First-principles data

SevenNet-l3i5 (machine-learned potential) gives Ga2TeSSe in Cc a formation energy of -0.50 eV per atom.
DFT-LDA gives trigonal Cd3HgSe2Te2 in P3m1 a formation energy of -0.37 eV per atom.
hybrid DFT (HSE06) predicts that tetragonal Cu2Ag2SnSb in P4mm has a formation energy of 0.04 eV per atom.
rev-vdW-DF2 gives monoclinic Sr4Pt in P2/m a formation energy of -0.43 eV per atom.
DFT (r2SCAN) gives rhombohedral PbGe7 in R3 a formation energy of 0.22 eV per atom.
DFT (PBEsol) gives trigonal CaMg2P2O8 in P-3 a formation energy of -2.80 eV per atom.
DFT (r2SCAN) predicts that CsRbHfCl4Br2 in I-4m2 has a formation energy of -2.22 eV per atom.
hybrid DFT (HSE06) predicts that orthorhombic In2AlBSb4 in Amm2 (remark: doubtful: it includes the strain energy of another functional's geometry) has a formation energy of 0.08 eV per atom.